Simulation summary

Crystal & Symmetry & Case & Functional & Remark & Result \\
\hline
Al4AsP3 & Pm-3m & - & PBE & - & K$_{0}$ 96 GPa \\
(11-20) Si$_{3}$Ge$_{2}$Sn surface & No. 156 & H-terminated 4.0 Å slab & HSE06 & - & calculated minimum direct band gap 2.758 eV \\
TaMoN2 & P-3m1 & - & PBE & - & unit-cell parameter a 2.895 Å; lattice constant c 5.789 Å \\
LaYScAlO$_{6}$ & No. 82 & - & PBEsol & - & mass per unit volume 5.737 g/cm3; average nearest-neighbour interatomic distance 2.005 Å; avg. distance from Al to its 6 NNs 1.897 Å; avg. distance from Sc to its 6 NNs 2.052 Å \\
Cs2SnCl6 & Fm-3m & neutral Sn vacancy, 36-atom cell & HSE06@PBE & - & calculated HOMO-LUMO gap 2.258 eV; total spin moment m$_{s}$ of the cell 4 Bohr magnetons; largest single-site spin moment (m$_{max}$) 0.389 Bohr magnetons \\
(010) Cu$_{3}$AlIn$_{2}$O$_{6}$ surface & No. 12 & thickness t = 4.7 Å & PBE & - & IP 4.14 eV \\
AuSn$_{2}$Sb$_{2}$ & No. 2 & neutral Au self-interstitial, 30-atom supercell, referenced to the pure elements & WC & doubtful: it includes the strain energy of another functional's geometry & E$_{f}$ 1.17 eV \\
Ga$_{2}$Al$_{3}$P$_{2}$As$_{3}$ & No. 8 & neutral Al vacancy (site 2 of 3), supercell of 30 atoms & PBE & - & mean outward relaxation of the nearest neighbours around the defect -0.143 Å; greatest distance moved by any host atom 0.200 Å \\
BaFe$_{2}$Al$_{9}$ & No. 191 & - & PBEsol & - & density of electronic states g(E) within roughly 0.4 eV on either side of the Fermi level 0.589 states/eV per atom \\
(11-20) delta-AuSn surface & - & thickness t = 8.7 Å & PET-OMAD-S (machine-learned potential) & - & specific surface energy 0.78 J/m^2 \\
(001) IrCoGeSi surface & No. 4 & thickness t = 14.3 Å & SevenNet-l3i5 (machine-learned potential) & - & specific surface energy 1.34 J/m^2 \\
(11-20) RuMo surface & No. 166 & thickness t = 5.5 Å & PBE & - & average nearest-neighbour interatomic distance 2.595 Å; slab thickness between the outermost nuclei 3.738 Å; shortest interatomic distance d$_{min}$ 2.584 Å \\
HfWO4 & P4/mmm & (101) surface, 5.7 Å film & PBE & - & electron work function 3.91 eV \\
NbNiAl2 & I-4m2 & Ta substituting for Nb, 20% Ta & PBEsol & - & density of electronic states g(E) within roughly 0.4 eV on either side of the Fermi level 0.792 states/eV per atom \\
3R-WS$_{2}$ & - & ultrathin sheet, 1L & rSCAN & - & electron affinity χ 3.92 eV \\
Mg$_{2}$ZnO$_{3}$ & No. 71 & neutral Zn vacancy, 30-atom supercell, referenced to the pure elements & SevenNet-l3i5 (machine-learned potential) & - & E$_{f}$ 4.27 eV \\